Hf2CrN3 (Immm), +1.5% biaxial strain in the (001) plane / AM05 / net magnetic moment μ: 0.39 μB/atom
MgHg₃RhNi (C2/m) / HISS / volume: 19.9 A^3/atom
KRhSe₂ (P3̄m1) / r2SCAN+D3(BJ)-ATM / hole eff. mass (directional harmonic avg.): 1.421 mₑ
SrCaSbI (R3m) / LMBJ / electron effective mass: 0.49 mₑ
Ga₂SeS (R3m), [11̄00] axis strained uniaxially by -1% / rVV10 / frequency of the lowest Γ-point optical mode (negative values denote imaginary frequencies): 20.43 cm-1
Cr₂O (P3̄m1) / HISS (remark: not the ground state; doubtful) / frequency of the lowest Γ-point optical mode (negative values denote imaginary frequencies): 100.0 cm-1
CuGaCl₄ (I4̄) / MS2 (remark: doubtful: it includes the strain energy of another functional's geometry) / enthalpy of formation: -0.92 eV per atom
Ti₂Nb₂CN₃ (Amm2) / HSE06 / theoretical bandgap: 0.00 eV
Zn₃Se₂Te (I4̄m2) / LDA+SOC / hole eff. mass (directional harmonic avg.): 0.138 mₑ
Ca4GaSn (P4/mmm) / PBEsol / ρ: 2.888 g cm⁻³ / average nearest-neighbour interatomic distance: 3.186 Å / lattice parameter a: 5.172 Å / lattice parameter c: 7.495 Å / ⟨dNN⟩ (Sn site, 8-fold coordination): 3.205 Å
InGaAl₂N₄ (I4̄) / MS0 / theoretical bandgap: 2.44 eV
Be₂Zn₃S₄Te (R3m) / HSE06 / theoretical direct gap Eg,dir: 2.383 eV
Hf₂IrPtCu₂Al₂ (P4̄m2) / r2SCAN / ρ: 12.44 g cm⁻³ / average nearest-neighbour interatomic distance: 2.710 Å / lattice parameter a: 4.446 Å / lattice parameter c: 6.250 Å / ⟨dNN⟩ (Hf site, 8-fold coordination): 2.717 Å
L10 TaIr, [100] axis strained uniaxially by +1.5% / r2SCAN / density of states within about 0.2 eV of the Fermi energy: 0.711 states/eV per atom / mean carrier speed at the Fermi energy: 6.453 10⁵ m/s / E(ε) − E(0): 4.158 meV/atom / applied uniaxial stress (σ > 0 for tension): 5.317 GPa
Hf2ZnGa5 (Cmmm) / MS1 / theoretical bandgap: 0.00 eV
HfTaAl₂ (Cmmm), in the unit cell of TiTaAl₂ / PBEsol (remark: without LO-TO splitting) / highest-frequency Γ mode without LO–TO splitting: 356 cm-1